First-principles data

| Compound | Space group | Case | Method | Remark | Result |
|---|---|---|---|---|---|
| BaBi3 | Pm-3m | (311) surface, 7.6 Å film | r2SCAN | - | nearest-neighbor distance averaged over all atoms 3.301 Å; film thickness (nucleus to nucleus) 6.141 Å; minimum interatomic distance 2.972 Å |
| MgLaNO | Pca21 | (100) surface, 11.4 Å film | PBEsol | - | surface energy σ 0.8 J m⁻² |
| BiCaBaBr | #166 | - | HSE06 | - | calculated maximum gap around the Fermi energy 2.453 eV; calculated energy separation between the highest filled and lowest empty states 2.453 eV |
| In5AgMg4 | #123 | (110) surface plane, 4.5 Å film | LDA | doubtful | density of states within about 0.2 eV of the Fermi energy 0.475 states/eV per atom |